Computed values

With DFT-PBEsol, we obtain for F interstitial at the Σ3 (111)[1-10] symmetric tilt grain boundary in CsCl-type IrAl (A = 0.62 nm² per solute) (remark: not checked against measurements) a segregation energy for the energetically preferred site, interstitial solute in bulk IrAl as reference (negative = stable segregation) of -3.47 eV.